{"formula": "monoclinic Ba2Al2Te5", "sg": "Pc", "xc": "r²SCAN", "net moment [μB per atom]": 0.00}
{"formula": "monoclinic HoNiPb5", "sg": "C2/m", "xc": "r²SCAN", "remark": "4f moments left out", "net moment [μB per atom]": 0.00}
{"formula": "orthorhombic NiSi2O5", "sg": "Pbcm", "xc": "r2SCAN+U", "net moment [μB per atom]": 0.00}
{"formula": "tetragonal Cs2AgMnCl6", "sg": "I4/mmm", "xc": "HSE06", "net moment [μB per atom]": 0.40}
{"formula": "monoclinic BaNi2HfO6", "sg": "C2", "xc": "r2SCAN+U", "net moment [μB per atom]": 0.00}
{"formula": "tetragonal AgHg2InTe4", "sg": "P-42m", "xc": "HSEsol", "net moment [μB per atom]": 0.00}
{"formula": "Sr9LaNi5O20", "sg": "I4", "xc": "r²SCAN", "remark": "the magnetic order is undecided", "net moment [μB per atom]": 0.03}
{"formula": "orthorhombic BaWC2", "sg": "Cmce", "xc": "r2SCAN+rVV10", "net moment [μB per atom]": 0.00}
{"formula": "La2Ti2O3Te2", "sg": "I4/mmm", "xc": "r2SCAN+U", "net moment [μB per atom]": 0.00}
{"formula": "BaRe2O7", "sg": "C2/c", "xc": "r²SCAN", "net moment [μB per atom]": 0.00}
{"formula": "fcc yttrium", "xc": "r²SCAN", "net moment [μB per atom]": 0.00}
{"formula": "trigonal Ta5N3", "sg": "P-3c1", "xc": "r²SCAN", "net moment [μB per atom]": 0.00}
{"formula": "triclinic Li2Se2O7", "sg": "P-1", "xc": "HSE06", "net moment [μB per atom]": 0.00}
{"formula": "orthorhombic WNiSi", "sg": "Pnma", "xc": "r²SCAN", "net moment [μB per atom]": 0.00}
{"formula": "Tm3ScV4Ge4", "sg": "P4mm", "xc": "r²SCAN", "remark": "4f moments left out", "net moment [μB per atom]": 0.00}
{"formula": "GeSi2Te5", "sg": "Pc", "xc": "r2SCAN+rVV10", "net moment [μB per atom]": 0.00}
{"formula": "monoclinic AlMoO3", "sg": "P21/m", "xc": "r2SCAN+U", "net moment [μB per atom]": 0.00}
{"formula": "cubic VReOsGe", "sg": "F-43m", "xc": "r²SCAN", "net moment [μB per atom]": 0.00}
{"formula": "tetragonal CuAlSn2O6", "sg": "P42/mnm", "xc": "r2SCAN+rVV10", "net moment [μB per atom]": 0.00}
{"formula": "orthorhombic Zr2CuSi", "sg": "Pmmn", "xc": "r²SCAN", "remark": "the magnetic order is undecided", "net moment [μB per atom]": 0.00}
{"formula": "trigonal sulfur (S)", "sg": "P3121", "xc": "r2SCAN+D4", "net moment [μB per atom]": 0.00}
{"formula": "cubic CoNi5", "sg": "F-43m", "xc": "r²SCAN", "net moment [μB per atom]": 0.89}
{"formula": "hexagonal PtGa", "sg": "P63/mmc", "xc": "r²SCAN", "net moment [μB per atom]": 0.00}
{"formula": "Ba3Fe2Sc2Si2O5", "sg": "I4/mmm", "xc": "r²SCAN", "net moment [μB per atom]": 0.00}